Calculated properties

r²SCAN gives Tl2Sb2OF10 in P2/c a calculated energy band gap of 4.62 eV.